Computed values

hydroxylated bixbyite In$_{2}$O$_{3}$(111) surface with 3.4 bridging OH groups per nm², surface In atom (bonded to 5 O; 1.5 Å below the adsorbate-free surface's top heavy atom) beside the adsorbed product of the step O-H* + MgCp2 → O-Mg(C5H5)* + CpH, areal coverage of 0.56 per square nanometer by r²SCAN+rVV10 (remark: the product may have lower forms) -> In-O bond length (min) 2.09 angstrom, maximum bond distance r$_{max}$(In–O) 2.27 angstrom